Simulation summary

monoclinic TaSbO5 in Pm, No. 6, at 12 GPa; DFT-LDA; unit-cell edge length a: 3.699 Å; b-axis lattice constant: 3.647 Å; c lattice constant: 6.273 Å; crystallographic density D_x: 7.664 g/cm3; mean nearest-neighbour distance: 1.906 Å
rhombohedral ordered Sn0.25Ge0.25Si0.5O2 in R3m, No. 160; MACE-MPA-0 (machine-learned potential) (remark: without LO-TO splitting); highest-frequency Γ mode without LO–TO splitting: 1145 1/cm
Fe5Ga3Al2 in C2/m; DFT (PBEsol); density of states at the Fermi energy: 0.957 states/eV per atom; spin polarisation of the electronic states near the Fermi level: -65.85 %; maximum site-projected spin moment: 1.827 μ_B
tetragonal NbSi2C3 in I-4m2, No. 119, -3% uniaxial strain parallel to [001]; r2SCAN meta-GGA; mean atomic volume: 11.6 Å3/atom
Sb2SeTe2, sheet, +1% uniaxial strain along a shortest lattice vector, other dimensions held; DFT (PBEsol) (remark: without LO-TO splitting); highest-frequency Γ mode without LO–TO splitting: 184 1/cm
monoclinic Al6WTi in C2/m, No. 12; EAM (force field) (remark: doubtful: it relaxed to a cell whose proportions differ from the given one's by over 8%); lowest optical-branch frequency at the BZ center (negative for an imaginary mode): 76.02 1/cm
tetragonal ordered Sc0.25Ga0.5Al0.25N in P-42m, No. 111; DFT (PBEsol); lowest optical-branch frequency at the BZ center (negative for an imaginary mode): 181.0 1/cm; relative permittivity ε_r (electronic contribution, averaged over directions): 6.005
α-NaS; HSE06@PBE; calculated smallest direct gap: 2.780 eV